Q: What does r2SCAN+SOC give for In2AlAs3 (I-4m2)?
A: The spin-orbit split-off energy is 0.33 eV, the spin-splitting energy ΔE (VB) is 0.00 meV and the CB spin splitting is 0.00 meV.